Computed values

compound & space group & system & functional & remark & direct multiphonon capture cross-section at 300 K (hole capture at charge +1) [cm²] \\
\hline
wurtzite AlN & P63mc & Be on Al's site next to a vacancy of N, net spin 0 μB at charge +2 and 1 μB at charge +1 & HISS + one-dimensional multiphonon theory with HSE06 coupling & such values missed their lab check badly, and real capture can be far faster & 6.2e-21 \\